Calculated properties

r²SCAN predicts that PbSiC2 (Amm2) has a volume of 16.5 Å³/atom.